PBEsol gives a neutral Ti-on-Au antisite (site 2 of 5) in TiAu9 (C2/m) (30-atom cell) a D(E) averaged from about 0.4 eV below to about 0.4 eV above E_F of 0.468 states/eV per atom.

HSE06 predicts that ZrSc7Pt4Zn2 (C2/m) (close dopant pair) has a D(E) averaged from about 0.4 eV below to about 0.4 eV above E_F of 0.498 states/eV per atom and an energy change ΔE on forming the pair from isolated defects of 0.000 eV.

HSE06 predicts that a neutral vacant strontium site (VSr) in Sr2LaTaO6 (P2_1/c) (40 atoms/cell) has a calculated gap between the highest occupied and lowest unoccupied levels of 2.229 eV and a net spin magnetic moment per cell of 0.000 Bohr magnetons.

HSE12 predicts that Rh4CuZnGa2 (P4/mmm) has a D(E) averaged from about 0.4 eV below to about 0.4 eV above E_F of 0.307 states/eV per atom.